| compound | symmetry | method | formation enthalpy [eV atom⁻¹] |
|---|---|---|---|
| ZrVI6 | P-31m, trigonal | r2SCAN+U+rVV10 | -0.95 |
| Y8CoSn2 | C2/m | r²SCAN | -0.34 |
| Fe2CoGaC | C2/m | r²SCAN | 0.05 |
| Y3Zr | P-6m2, hexagonal | r²SCAN | 0.08 |
| BaSr7Cu4Co4O24 | Cm, monoclinic | r2SCAN+U | -1.73 |
| Ca2RhIrGe4 | Amm2, orthorhombic | r²SCAN | -0.64 |
| FrBa2Ni2F9 | R3m, rhombohedral | r2SCAN+U | -3.20 |
| MnPdS4 | Imma, orthorhombic | r²SCAN | -0.50 |
| Ba3CuTa2O9 | C2/m, monoclinic | r2SCAN+U | -3.06 |
| K3LiTe2 | Ibam, orthorhombic | r2SCAN+rVV10 | -1.18 |
| CrMnIr6 | P4/mmm, tetragonal | r²SCAN | -0.25 |
| LiCrZrS4 | Imma, orthorhombic | r²SCAN | -1.50 |
| Ag4GaAl2 | P3m1, trigonal | r²SCAN | -0.01 |
| Sr2Mg2Ag | C2/c, monoclinic | r²SCAN | -0.12 |
| Ni2RhCu | P4/mmm, tetragonal | r²SCAN | 0.04 |
| Zn2(O2)F4 | Cm, monoclinic | r2SCAN+rVV10 | -1.91 |
| Sc2Au4ZnAl | R-3m, rhombohedral | r²SCAN | -0.69 |
| YRh6As4 | P-6m2 | r²SCAN | -0.75 |
| ScMnRh2 | P4/mmm | r²SCAN | -0.80 |
| Fr2Ni3S4 | Fmmm | r2SCAN+rVV10 | -0.87 |
| Rh5Al | Cmmm, orthorhombic | r²SCAN | -0.32 |
| KCoIrCl6 | C2, monoclinic | r2SCAN+U+rVV10 | -1.15 |
| SrCdInGa2 | I-4m2 | r²SCAN | -0.45 |
| BaSrCl2F2 | P4mm, tetragonal | r²SCAN | -3.61 |